DFT results

Q: What does PBEsol on HSE06 geometries give for Mg_Ga–V_P in zinc-blende gallium monophosphide (F-43m) (-1 charge state, S = 1/2, symmetry close to Cs)?
A: The net spin on all the Ga atoms is 0.59 electrons, the net spin on all the Mg atoms is 0.05 electrons and the net spin on all the P atoms is 0.36 electrons.

Task: estimate the HSE06 result for the point defect Rh_Ga in beta-gallium sesquioxide (C2/m) (charge +2, spin 1, on the Ga site with 6 O at a mean 2.00 Å, about Cs symmetry).
Answer: net spin on all the Ga atoms 0.00 electrons, net spin on all the O atoms 0.92 electrons and net spin on all the Rh atoms 1.08 electrons

Task: estimate the HSE06 result for Li_Ga–O_N in wurtzite gallium mononitride (P63mc) (net charge +1, spin quantum number 1, approx. C1 local symmetry).
Answer: net spin on all the Ga atoms -0.04 electrons, net spin on all the Li atoms 0.07 electrons, net spin on all the N atoms 1.97 electrons and net spin on all the O atoms 0.01 electrons

Q: What does HSE06 give for Ga_Si–Ge_Si in alpha-quartz silicon(IV) oxide (net charge +1, spin quantum number 1, approx. C1 local symmetry)?
A: The net spin on all the Ga atoms is -0.01 electrons, the net spin on all the Ge atoms is -0.01 electrons, the net spin on all the O atoms is 2.04 electrons and the net spin on all the Si atoms is -0.02 electrons.